formula; symmetry; system; theory; mean density of states in a window of roughly ±0.2 eV centred on EF [states/eV per atom]; strain energy Es [meV atom⁻¹]; uniaxial stress (tension positive) [GPa]
rock-salt ScN; Fm-3m; -3.6% uniaxial strain along [110]; RPBE; 0.022; 18.66; -14.19